Simulation summary

r²SCAN run on Σ25 (430)[001] symmetric tilt grain boundary in bcc W finished: nearest-neighbor W-W distance (shortest) = 2.48 Å